Simulation summary

Formula; System; Method; Tensile stress at 18% strain [GPa]; Tensile stress at 18.75% strain [GPa]
Mn replacing Cu at the Σ5 [001](310) symmetrical tilt boundary of fcc Cu; one Mn atom per 0.20 nm² of boundary, pulled along its normal at 0 K with the lateral lattice held, 40-site bicrystal 3.6 Å across at its narrowest with boundaries 12 Å apart, strain counted from the clean bicrystal's length, tension positive; RPBE; 14.9; 15.1